Calculated properties

Task: estimate the PBEsol on r²SCAN geometries result for interstitial Ir in amorphous LaAlO3 (charge -1, Fermi level at the gap centre, ⟨lowest-energy site⟩ averaged over the simulation cells) (remark: not checked against measurements; a learned potential made the glass).
Answer: solution energy with respect to elemental bulk Ir 3.57 eV and E_sol (ref. free Ir atom) -4.81 eV

Q: What does LAK on r²SCAN geometries give for an In atom (bonded to 5 O; to 6 O without the defect; 3.96 Å from the defect) at an O vacancy (charge 0; the missing O was bonded to 4 In; nearest metals In at 1.7 Å, In at 2.1 Å, In at 2.1 Å, In at 2.3 Å and Ga at 3.3 Å) in amorphous In-Ga-Zn oxide (In:Ga:Zn = 3:2:1) (remark: such values missed their lab check, which had only other elements; a learned potential made the glass)?
A: The QCC C_Q for In-115 is 246 MHz.